DFT results

formula & symmetry & system & functional & remark & result \\
\hline
CsCl-type ScZn & - & Ga$_\text{Zn}$ defect, on 1 of 16 sublattice sites & r2SCAN meta-GGA & - & lattice constant a 3.332 Å; mean distance from the doped site to its 8 nearest neighbours 2.891 Å; change in volume per atom 0.044 % \\
Pt$_5$Ni & - & (010) slab, ~12 Å thick, outermost Pt replaced by Pd & DFT (PBEsol) & - & density of states within about 0.2 eV of the Fermi level 1.705 states/eV per atom; spin polarisation near the Fermi level -32.54 %; largest spin moment on one atom 0.805 μB \\
4H-Ge(10-11) surface & - & H-terminated 7.6 Å slab & WC & - & electron affinity 3.38 eV \\
HfRuGa$_5$ & P4/mmm & W$_\text{Hf}$ defect, on 1 of 4 sublattice sites & DFT-LDA & doubtful: it includes the strain energy of another functional's geometry & substitution energy 2.79 eV \\
Ba$_2$ZnNAs & P2$_1$/m & In$_\text{Zn}$ defect, on 1 of 8 sublattice sites & DFT (PBEsol) & - & computed widest gap near the Fermi level 0.489 eV; computed gap between filled and empty levels 0.000 eV \\
YCo4Sn2Ge4 & I-42m & (100) surface, 9.8 Å film & HSE12s & - & density of states within about 0.2 eV of the Fermi level 0.236 states/eV per atom \\
HfGe(001) surface & Cmcm & d$_{slab}$ = 9.6 Å & DFT (PBEsol) & - & density of states within about 0.2 eV of the Fermi level 0.339 states/eV per atom \\
BaZrP$_2$(11-20) surface & R-3m & d$_{slab}$ = 9.8 Å & PET-OMAD-S (machine-learned potential) & - & surface energy 0.88 J/m² \\